DFT results

An O atom (neighbours Ga at 1.89 Å (which has 5 O), Zn at 1.99 Å (4 O), Zn at 2.06 Å (4 O), Ga at 2.10 Å (5 O); 2.58 Å from the defect) at an O vacancy holding two H (charge +1; as two H on metals; the missing O was bonded to 2 In, 1 Ga and 1 Zn; nearest metals Ga at 2.1 Å, In at 2.2 Å, Zn at 2.3 Å, In at 2.5 Å and Zn at 3.2 Å) in InGaZnO4 (amorphous) was studied in LAK on r²SCAN geometries (remark: a learned potential made the glass; the structure isn't a minimum in HSE06; this form is never the stable one in HSE06), where its net s spin on the atom (in its PAW sphere) equals 0.004 electrons and its net p spin on the atom (in its PAW sphere) equals 0.082 electrons.
Within a collision-limit estimate on ωB97M-V//PBE0-D3(BJ) with Lindemann falloff, the gas-phase reaction CH3CH(CH3)NH2 → CH3CHCH3 + NH2 (remark: not checked against measurements) is found to have a log10 of an upper bound on the rate constant in s⁻¹ (300 °C, in 100 Pa of N2) of -13.1.
a free-standing (011) slab of polar orthorhombic (Pca21) HfO2 with 8 cation layers (P ∥ c, 1 × (O → NH) per face, 37 Å² cell) was studied in HSE06 on r²SCAN+rVV10 geometries (remark: not checked against measurements; includes the effect of the field from its faces' net charge; it may have no barrier to the lower form; rough, as the bare film leaves this phase; only metastable), where its energy change from the bare film (per O replaced by NH, taking up NH3 and giving off H2O, negative if favorable) equals 1.923 eV.
Within PBEsol on HSE06 geometries, N at the O position paired with N at the O position (NO–NO) in wurtzite ZnO (charge +1, spin 1/2, about C1 symmetry, nucleus: Zn with 3 O at 1.92 to 1.93 Å and 1 N at 2.16 Å, 2.16 Å from the atom with the most spin) (remark: this charge is never the stable one; the isotropic part lacks core polarization) is found to have an isotropic ⁶⁷Zn hyperfine coupling a of 18.2 MHz and an axial ⁶⁷Zn hyperfine coupling b (A∥ = a + 2b) of 2.08 MHz.
Within r²SCAN+rVV10, the etch step (*GeH)(*Si)2Si(OH) + H2O(g) → (*Si)2Si(OH)2 + *GeH2 (H2O breaking the Si-Ge dimer bond) on Si0.5Ge0.5(100)(2×1) with two H per dimer (one on each atom) (Si site with initial bond lengths Si–O 1.66 Å, Si–Si 2.35 and 2.36 Å, Si–Ge 2.47 Å, cleavage of the 2.47 Å bond, 1.22 nm² surface cell) (remark: one random arrangement of the alloy) is found to have a zero-point correction to the activation barrier (from the adsorbed state) of -0.02 eV, a zero-point correction to the transition-state energy (relative to the separated reactants) of 0.07 eV, a zero-point correction to the adsorption energy before reaction of 0.08 eV and a zero-point correction to the reaction energy (from the separated reactants to the product) of 0.00 eV.
Within harmonic transition-state theory on optB88-vdW//rev-vdW-DF2, the ligand detachment step from IrO(hfac)* to IrO* + hfac* at the Ir(111) surface (hfac: hexafluoroacetylacetonate) (remark: the same calculation in rev-vdW-DF2 missed its lab check on barriers) is found to have a log10 of the forward rate constant in s⁻¹ (200 °C) of 9.4, a log10 of the forward rate constant in s⁻¹ (300 °C) of 10.3, a log10 of the forward rate constant in s⁻¹ (400 °C) of 10.9 and a log10 of the backward rate constant in s⁻¹ (300 °C, per site at unit coverages) of 4.9.
Within GGA-PBEsol, a random distribution of molybdenum vacancies in Mo2N in I41/amd (defect-to-lattice-site ratio 6.2:100, corresponding to 9% of the molybdenum positions) (remark: the perfect host distorts too; even the perfect host changes shape in PBEsol, so it may not keep this structure) is found to have a density of states at the Fermi level of 0.49 states/(eV atom).
Within transition-state theory on optB88-vdW//r²SCAN+rVV10, the reaction Ru(tmm)(CO)3 → Ru(tmm)(CO)2* + CO (Ru(tmm)(CO)3 = tricarbonyl(trimethylenemethane)ruthenium) at a full inhibitor layer of 1,2,4-triazole (bound by triazole + NH2* → C2H2N3* + NH3; 3.4 per nm²) on a-Si3N4 with an areal density of 4.3 per nm² for NH2 and 4.3 per nm² for NH (surface cell area 1.16 nm², p = 10 Pa) (remark: not checked against measurements; a higher saddle may lie on the way; a product has no bond to the surface, and might desorb; its edge-sharing tetrahedra may be unusually reactive; one patch of a glass that a learned potential made; the slab has a lower form; with estimated vibrations) is found to have a log10 of the net rate per site in s⁻¹, ignoring competing reactions (150 °C) of -15.0.
Within r²SCAN+rVV10, the band of the scissor of NH2 bonded to Si (2 modes per cell) on amorphous Si2N2O with 1.7 NH2/nm², 3.4 OH/nm² and 3.4 NH/nm² (1.2 nm² per periodic cell) (remark: not checked against measurements; one small patch, and a learned potential made the glass) is found to have an infrared intensity (per cell, field normal to the surface) of 71 km/mol.
Within rev-vdW-DF2, the reaction Ru(PhEt)(chd)* → Ru(chd)* + PhEt* on Ru(0001) precovered with 10.1 H per nm² (1.59 nm² cell, PhEt: ethylbenzene, chd: 1,3-cyclohexadiene) (remark: this method missed its lab check on clean surfaces' barriers; the search may have missed a lower arrangement of the layer; the path may rise further; any barrier to entering the layer is left out; only an estimate, as no saddle converged) is found to have an energy of the transition state relative to the gas-phase reactant of -0.22 eV.
Sr on Zr's site in monoclinic ZrO2 in P21/c was studied in r2SCAN meta-GGA, where its unpaired electrons (charge 0) equals 0.0, its unpaired electrons (charge -1) equals 1 and its unpaired electrons (charge -2) equals 0.0.
Within ωB97X-D3(BJ), gaseous InHCl2⁻ (doublet, anion of: dichlorohydridoindium) is found to have a zero-point energy of 0.193 eV.
the ScSi(010) slab with one Al atom substituted at the Si site 0.4 Å below its Sc-terminated surface (axes c < a < b) was studied in r²SCAN+rVV10 on rescaled rev-vdW-DF2 geometries (remark: the same calculation in rev-vdW-DF2 missed its lab check on pure metals; run without spin, though it may be magnetic), where its substitution energy (Al taken from solid Al, Si returned to solid Si) equals 0.63 eV.
a free pair of neutral magnesium and cadmium atoms (lowest electronic state found, relative to the separated-atom limit) was studied in scalar-relativistic MP2 (remark: not checked against measurements), where its interaction energy (3 Å apart) equals 0.049 eV.
HfCp2Cl2 adsorbed on 4H-SiC(0001), with one OH on each top Si atom (associative (non-dissociative) adsorption at 1.02 nm⁻²) was studied in RPBE-D3//r²SCAN+rVV10 (remark: not checked against measurements; an idealized termination), where its adsorption energy (negative if bound) equals -0.65 eV.
A surface O atom (bonded to H and Si, and to Nb of the adsorbate; donating an H bond to O; 0.2 Å below the adsorbate-free surface's top heavy atom) beside intact adsorbed NbCl5 on (101) surface of α-cristobalite SiO2 with a single-silanol density of 4.9 nm⁻² (0.61 nm⁻² coverage) was studied in r²SCAN+rVV10, where its bond length O-H equals 0.99 Å, its bond length O-Si equals 1.68 Å, its bond length O-Nb (to the adsorbate) equals 2.31 Å and its hydrogen-bond length from H to its acceptor (donated to O) equals 1.98 Å.
The reaction O-H* + Ru(EtCp)2 → O-Ru(EtCp)* + EtCpH (Ru(EtCp)2 = bis(ethylcyclopentadienyl)ruthenium) at a full inhibitor layer of acetic acid (bound by AcOH + OH* → C2H3O2* + H2O; 5.4 per nm²) on amorphous Al2O3 with 7.2 OH/nm² (in-plane cell area 1.11 nm²) was studied in ωB97M-V//r²SCAN+rVV10 (remark: not checked against measurements; from a constrained structure, not a true saddle; one patch of a glass that a learned potential made; the reference layer relaxed to a lower form; the slab has a lower form), where its transition-state energy (relative to the separated reactants) equals 5.70 eV and its shift of the transition-state energy by the inhibitor (inhibited less uninhibited surface, each at its best site) equals 4.68 eV.
Within DFT-LDA, wurtzite-type GaN with scandium substituted on 25% of the cation sites (film orientation (0001), -2% biaxial strain, Ga36Sc12N48 simulation cell, one quasi-random structure) (remark: not checked against measurements) is found to have an electromechanical coupling kt² of 2.9 %.
Within PBEsol + Boltzmann transport, Al6Re in Cmcm (remark: the same calculation in r2SCAN missed its lab check) is found to have a phonon-limited resistivity at 373 K (along a) of 104 μΩ cm, a phonon-limited resistivity at 373 K (along b) of 48.6 μΩ cm, a phonon-limited resistivity at 373 K (along c) of 51.6 μΩ cm and a phonon-limited resistivity at 373 K (averaged over directions) of 60.5 μΩ cm.
Within harmonic transition-state theory on RPBE//rev-vdW-DF2, the reaction IrCl(CO)3* + AlCl3* → Ir(CO)3* + AlCl4* on Al/Ir-terminated IrAl(110) (remark: only an estimate, as no saddle converged; further bonds break past the saddle) is found to have a log10 of the forward rate constant in s⁻¹ (200 °C, per site at unit coverages) of 8.3, a log10 of the forward rate constant in s⁻¹ (300 °C, per site at unit coverages) of 9.2, a log10 of the forward rate constant in s⁻¹ (400 °C, per site at unit coverages) of 9.7 and a log10 of the backward rate constant in s⁻¹ (300 °C, per site at unit coverages) of 5.8.
Within HSE06//r²SCAN+rVV10, germanium (100) surface, initially bare with p(2×2) buckled dimers, with 1.6 × 10¹⁴ Cl atoms/cm² adsorbed (1.28 nm² slab cell) (remark: r2SCAN+rVV10 missed its lab check on level shifts) is found to have a shift of the vacuum level from the unmodified surface (against the potential deep in the slab) of 0.55 eV.
Within optB88-vdW//rev-vdW-DF2, TaI2 on Al-terminated Al3Ta(110) (remark: the same calculation in rev-vdW-DF2 missed its lab check) is found to have a formation energy (against Ta(s), HI(g) and H2(g)) of -2.68 eV.
the reaction Mo(OH)Cl4* → MoOCl4* + H* on Si-terminated tetragonal MoSi2(112) was studied in optB88-vdW//rev-vdW-DF2 (remark: the same calculation in rev-vdW-DF2 missed its lab check), where its activation barrier from the adsorbed reactant equals 1.19 eV.
Li at the Ca position (LiCa) in fluorite CaF2 was studied in r²SCAN with HSE06 band edges (remark: this method missed its lab check on levels), where its zero phonon line (electron capture at charge 0) equals 7.97 eV, its relaxation energy (electron capture at charge 0) equals 3.07 eV, its mean phonon energy (electron capture at charge 0) equals 49 meV, its lower bound on the Huang Rhys factor (electron capture at charge 0) equals 63.2, its classical barrier to nonradiative capture (electron capture at charge 0) equals 1.95 eV and its emission width at 300 K (electron capture at charge 0) equals 1.06 eV.